Q: What does DFT-r2SCAN give for defect complex of an oxygen vacancy and an added nitrogen atom near the a-HfO2/a-InGaZn4O7 heterointerface (1.8 Å into the amorphous InGaZn4O7 from interface 1) (remark: one site in one model; shallow levels aren't counted; the defect moves or rebonds away from this site; includes a wider rearrangement of the stack; a more oxidized form may be more stable)?
A: The stable charge with the Fermi level at the VBM of amorphous InGaZn4O7 is 5 e.